First-principles data

Ga2S3 in Cmc21 (at 300 K) was studied in r²SCAN+rVV10, where its single-grain lattice thermal conductivity κ_l (a axis, 100 nm grain) equals 2.7 W/m·K, its lattice thermal conductivity along the b axis within a single 100 nm grain equals 0.52 W/m·K and its intragrain lattice thermal conductivity along c for a grain size of 100 nm equals 2.8 W/m·K.
monoclinic Sc3AsTe3 in P2_1/m, No. 11 (absolute temperature 600 K) was studied in r²SCAN+rVV10, where its single-grain lattice thermal conductivity κ_l (a axis, 100 nm grain) equals 1.1 W/m·K, its lattice thermal conductivity along the b axis within a single 100 nm grain equals 2.5 W/m·K and its intragrain lattice thermal conductivity along c for a grain size of 100 nm equals 1.2 W/m·K.
Within r²SCAN+U, tetragonal MgMnInO4 in P4_122, No. 91 (absolute temperature 300 K) is found to have a single-grain lattice thermal conductivity κ_l (a axis, 100 nm grain) of 8.2 W/m·K, a lattice thermal conductivity along the b axis within a single 100 nm grain of 8.2 W/m·K and an intragrain lattice thermal conductivity along c for a grain size of 100 nm of 6.0 W/m·K.
Within r²SCAN+U+rVV10, orthorhombic TlMnCl3 in Pnma, No. 62 (absolute temperature 300 K) is found to have a single-grain lattice thermal conductivity κ_l (a axis, 100 nm grain) of 0.45 W/m·K, a lattice thermal conductivity along the b axis within a single 100 nm grain of 0.92 W/m·K and an intragrain lattice thermal conductivity along c for a grain size of 100 nm of 0.45 W/m·K.